Simulation summary

- LaYNb2O8 (C2): SevenNet-0 (machine-learned potential) G_Hill 37.48 GPa, isotropic Young's modulus in the Voigt–Reuss–Hill (VRH) scheme 100.8 GPa, highest phonon frequency at q = 0 for the cell used in the calculation 767.1 1/cm, polycrystalline Poisson's ratio ν (Hill average) 0.345, polycrystalline longitudinal sound velocity 5.361 km/s, isotropic aggregate V_S 2.605 km/s
- L12 AuCu3: GGA-PBEsol density of electronic states g(E) within roughly 0.4 eV on either side of the Fermi level 0.295 states/eV per atom
- zirconium monogermanide (001) (#225), 10.8 Å film: GGA-PBEsol surface energy γ 1.1 J/m^2
- SnPbO2 (110) (#74), 7.9 Å film: HSE06@PBE valence band maximum below the vacuum level 5.1 eV
- matlockite-type SrFCl (#129), O on the F site, 25% O: r2SCAN meta-GGA total spin magnetic moment of the cell 1 μB, maximum local spin moment 0.693 μB
- ordered Sn0.5Ge0.5 (#186): DFT-LDA formation enthalpy 0.0 eV/atom
- CdZnSeTe (P3m1), (11-20) surface, 8.7 Å film: HSE03 valence band maximum below the vacuum level 5.9 eV
- B20 NiSi (P213), (001) surface, 4.5 Å film: GGA-PBEsol WF 4.8 eV; vs observed: NiSi (Pnma): work function 4.84 eV (approximate value)
- Ge5Si3C4 (Pm), neutral C vacancy (site 4 of 4), 24-atom cell: GFN1-xTB (tight binding) density of electronic states g(E) within roughly 0.4 eV on either side of the Fermi level 0.191 states/eV per atom
- lithium zinc antimonide (11-20) (#186), 6.5 Å film: DFT-LDA valence band maximum below the vacuum level 4.6 eV
- Cd4Zn4Se3Te5 (Pm): GGA-PBEsol formation enthalpy -0.5 eV/atom
- Pt2Mo (001) (#71), 12.4 Å film: r²SCAN+rVV10 (remark: doubtful: it includes the strain energy of another functional's geometry) surface energy γ 2.9 J/m^2
- BiRb2K (#216): DFT-LDA orientationally averaged effective hole mass (harmonic average) 0.707 m_0, G_Hill 7.71 GPa, isotropic Young's modulus in the Voigt–Reuss–Hill (VRH) scheme 19.58 GPa, highest phonon frequency at q = 0 for the cell used in the calculation 104.2 1/cm, polycrystalline Poisson's ratio ν (Hill average) 0.269
- NiAs-type SnCu (P63/mmc), neutral Sn-on-Cu antisite, 32-atom cell: GGA-PBEsol average outward displacement of the defect's nearest neighbors 0.176 Å, greatest distance moved by any host atom 0.218 Å
- ordered In0.6Al0.4P (#8), neutral Al vacancy defect (site 1 of 2), 30-atom cell, from the pure elements: GGA-PBE E_form 4.7 eV
- gallium mononitride, neutral N on the Ga site, 36-atom cell: HSE06@PBE calculated largest energy gap near the Fermi level 2.002 eV, calculated E_gap (HOMO-LUMO) 2.002 eV; vs observed: undoped GaN (wurtzite, P63mc): band gap 3.5 eV (300 K)
- Nb2V2CN3 (Imm2), (100) surface, 7.2 Å film: GGA-PBEsol density of electronic states g(E) within roughly 0.2 eV on either side of the Fermi level 0.673 states/eV per atom
- ordered Hf0.5Ti0.5Si (#31): GGA-PBE density of electronic states g(E) within roughly 0.4 eV on either side of the Fermi level 0.348 states/eV per atom
- InHF2 (#123), Ti on the In site, 1 in 8: GGA-PBEsol (remark: doubtful: it includes the strain energy of another functional's geometry) substitutional energy -2.9 eV
- ordered BiSbSe0.5S0.5Te2 (#8), two-dimensional crystal, 1 layer: PBE+D3(BJ) (remark: doubtful) valence band maximum below the vacuum level 5.6 eV
- Ga3Al2PAs4 (R3m): SevenNet-l3i5 (machine-learned potential) C44 27.72 GPa
- ordered Sc0.75In0.25N (#215): PBE+D2 calculated bandgap energy 2.2 eV
- Pt2Mo-type Ni2V (#71): GGA-PBE density of electronic states g(E) within roughly 0.2 eV on either side of the Fermi level 0.901 states/eV per atom, Fermi velocity averaged over the Fermi surface 3.319 10⁵ m/s
- 2H-tungsten(IV) telluride, two-dimensional crystal, 3 layers: r2SCAN meta-GGA valence band maximum below the vacuum level 4.7 eV